At the r²SCANh level, Ca16Ge15O46(CO2) in No. 2 shows a net spin moment of 0.00 μB/atom.
According to r2SCAN, the Mn3Co2 (0001) surface in No. 166 has a vacuum work function of 3.85 eV.
At the r²SCAN+U level, Ca2TiWO6 in No. 14 shows a formation energy of a surface O vacancy of 5.03 eV.
At the r2SCAN level, a neutral N vacancy in Hf5ZrN6 in C2/m (N-rich) shows a ΔEf of 3.44 eV.
According to r²SCAN+rVV10, ordered Mg0.4Cd0.6S in No. 119 has a D_calc of 3.79 g/cm³, an energy above the convex hull of competing phases of 25 meV atom⁻¹ and an E_coh of 3.42 eV atom⁻¹.
At the HSE06 with spin-orbit coupling level, Bi4As2S3 in No. 12 shows a computed band-gap energy of 0.00 eV.
According to r2SCAN, Tl2AsSe in P4/mmm has a volume of 25.8 Å3/atom.
At the HSE06 level, WTe3O12 in R-3c shows a D_calc of 6.63 g/cm³ and an energy above the convex hull of competing phases of 16 meV atom⁻¹.
At the r²SCAN, without spin-orbit coupling, over all directions level, CaY2S4 in Pnma shows an electron effective mass of 0.60 mₑ.
At the r²SCAN+rVV10 level, Bi2SbS4Br in C2/m shows a rigidity modulus of 29 GPa and a Young's modulus of 72 GPa.
At the r2SCAN level, the LiPd2Ag (116) surface in No. 139 shows a vacuum work function of 4.36 eV.
At the r2SCAN level, the (221) surface of MgZr3N in Pm-3m shows a surface energy σ of 1.97 J m⁻².